hydroxylated m-HfO₂(001) at a bridging OH coverage of 7.6 nm⁻², Hf atom (in C9H24HfN3; bonded to 3 N, and to 3 O of the surface) of the adsorbed product of the step O-H* + Hf(NEtMe)4 → O-Hf(NEtMe)3* + HNEtMe, areal coverage of 0.95 per square nanometer
functional: r2SCAN ΔSCF on r2SCAN+rVV10 geometries
remark: not checked against measurements; the product may have lower forms; less sure for a transition metal in a compound
core-level Hf 4f7/2 binding-energy shift (relative to Hf bonded to 4 N in gaseous Hf(NEtMe)4): 0.51 eV
initial-state part of the Hf 4f7/2 shift (relative to Hf bonded to 4 N in gaseous Hf(NEtMe)4): 1.33 eV
final-state (screening) part of the Hf 4f7/2 shift (relative to Hf bonded to 4 N in gaseous Hf(NEtMe)4): -0.82 eV

CH2C(NH2)NH2 adsorbed on Ni/Si-terminated NiSi(111)
functional: rev-vdW-DF2
zero-point energy change on adsorption: 0.06 eV
net Bader charge on the adsorbate: -1.24 e
work function change on adsorption (one adsorbate per 1.16 nm²): -0.81 eV
highest harmonic wavenumber of the adsorbate: 3470 cm-1

m-Ni₄B₃, geometry optimized at the r²SCAN level, axis convention b < a < c
functional: LAK + Boltzmann transport with a constant mean free path
remark: the same calculation in r2SCAN missed its lab check
apparent carrier density from the size of the mean Hall coefficient at 295 K: 5.79 ×10²² cm⁻³
Hall mobility at 295 K per nm of mean free path: 0.665 cm²/(V s)

pristine ruthenium (0001) substrate, O atom (in ClMoO; bonded to Mo, and to Ru of the surface) of reacted MoOCl4 (split into ClMoO (on Ru) and 3 × Cl (on Ru)), areal coverage of 0.99 per square nanometer
functional: RPBE ΔSCF on r2SCAN+rVV10 geometries
remark: its lab check passed, but had no case like this; other products may be lower
core-level O 1s binding energy (from the Fermi level, calibrated to one measured line): 529.84 eV